r²SCAN+rVV10 run on Ga2Po5 [I4/m, no. 87] finished: avg. Bader charge (Ga) = 0.48 e, avg. Bader charge (Po) = -0.19 e
r²SCAN+rVV10 run on YInTeSe [R3m, no. 160] finished: modulus of elasticity in shear = 16.7 GPa, Young's modulus = 42.8 GPa, Poisson's ratio ν = 0.28, theoretical density = 5.48 g/cm3, K = 32.1 GPa, universal elastic anisotropy index = 0.14
r²SCAN+rVV10 run on Cs6TlAs3 [P2_1/m, no. 11] finished: principal component of the electric field gradient at the thallium site = 54.1 ×10²¹ V/m², ηQ(Tl) = 0.12
r²SCAN run on Ti7Nb3Ga3Sb3 [P-62m] finished: avg. Bader vol. (Ti) = 12.2 Å3, avg. Bader vol. (Nb) = 19.0 Å3, avg. Bader vol. (Ga) = 20.1 Å3, avg. Bader vol. (Sb) = 26.4 Å3
r²SCAN run on Ba3Ga2Si4 [C2/m, no. 12] (remark: metallic, and in good metals electrons carry most of the heat) finished: Pugh's ductility index (B/G) = 1.31, longitudinal sound velocity vL = 4.84 km s⁻¹, S-wave velocity VS = 2.98 km s⁻¹, vm = 3.28 km s⁻¹, Debye temperature TD = 330 K, minimum lattice thermal conductivity κ_min = 0.68 W/mK
r²SCAN run on LaMgAu2Zn [I-4m2, no. 119] finished: intraband plasma frequency = 5.37 eV, rms Fermi velocity ⟨v_F²⟩^(1/2) = 6.45 ×10⁵ m/s, ρ0 × λ = 11.4 ×10⁻¹⁶ Ω m², lowest plasma frequency ωp = 5.18 eV, ωp,max = 5.46 eV, ρ × λ (best axis) = 10.8 ×10⁻¹⁶ Ω m²
r²SCAN run on SrAg2GaGe [I4mm] finished: reflectance at 450 nm = 44 %, reflectance at 550 nm = 54 %, reflectance at 633 nm = 53 %, reflectance at 650 nm = 54 %
r²SCAN + SOC run on Fe2WAl [P4/mmm] finished: Fe orbital moment for magnetization along the c axis = 0.092 μ_B, Fe orbital moment for magnetization along the a axis = 0.088 μ_B
r²SCAN run on Sr2Ni4Ga3 [Cmce, no. 64] finished: lightness in the CIE L*a*b* color space = 80, a* = 0.00, color parameter b* = 7, chroma in the CIE L*a*b* colour space = 7
r²SCAN run on Y2AgZn5 [Cmcm, no. 63] finished: width of the hyperbolic frequency range = 0.00 eV, mean imaginary part of the interband dielectric function from 800 to 2500 nm = 55
r²SCAN run on Sc2In3 [Fdd2, no. 43] finished: ΔEf = -0.45 eV/atom
r²SCAN+rVV10 run on CsLi2TlBr6 [P1, no. 1] finished: energy separation between the two highest valence bands = 0.04 eV
r²SCAN run on K3Ag2O4 [Cmcm, no. 63] finished: ΔEf = -0.92 eV/atom
r²SCAN run on CaAg [Pnma, no. 62] finished: resistivity × MFP, worst axis = 22.6 ×10⁻¹⁶ Ω m²
r²SCAN run on SrCa2Ga [Cmcm, no. 63] finished: elastic modulus c44 = 10.5 GPa, elastic modulus c55 = 27.2 GPa, elastic modulus c66 = 16.4 GPa
r²SCAN run on Ca2Rh2Tl3 [C2/m, no. 12] finished: abs. cross section per particle volume (small sphere in water, 400–700 nm) = 18 μm²/μm³, abs. cross section per particle volume (small sphere in water, 700–1350 nm) = 5.9 μm²/μm³
r²SCAN run on Ba3Cr2H12 [P-3m1, no. 164] finished: Cr–H nearest-neighbor distance = 1.72 Å, Ba–H nearest-neighbor distance = 2.68 Å
r²SCAN+U+rVV10 run on VMoO5 [Cm] finished: μ0M = 0.13 T
r²SCAN+U+rVV10 run on NaMnGe2Cl8 [P-1, no. 2] finished: conduction-band effective mass at 8° from the a axis = 9.6 m_e, effective electron mass at 8° to the [01−1] direction = 34 m_e
r²SCAN+rVV10 run on Y(SH)2Cl [P2_1/m, no. 11] finished: b-axis electron effective mass = 0.46 m_e, electron effective mass at 19° from the c axis = 1.1 m_e, electron effective mass at 19° from the normal to the bc plane = 1.6 m_e
r²SCAN run on Ga3Bi [P6_3/mmc, no. 194] finished: lightness in the CIE L*a*b* color space = 91, a* = 0.00, color parameter b* = 0.00, chroma in the CIE L*a*b* colour space = 1
r²SCAN run on MgScZrS4 [Imma, no. 74] finished: principal component of the electric field gradient at the magnesium site = -0.17 ×10²¹ V/m², ηQ(Mg) = 0.13, unsigned quadrupole coupling constant (QCC) of Mg = 0.814 MHz, highest NQR transition frequency for Mg = 0.243 MHz, principal component of the electric field gradient at the scandium site = -0.52 ×10²¹ V/m², ηQ(Sc) = 0.33
r²SCAN run on Sr2CaAg2 [P4/mbm, no. 127] finished: number of 4d electrons per silver atom in filled states = 9.9, DOS-weighted average of E − EF over occupied Ag 4d states = -4.99 eV
r²SCAN run on Ba2RhO4 [I4/mmm] finished: μ0M = 0.12 T, spin polarization at the Fermi level = -85 %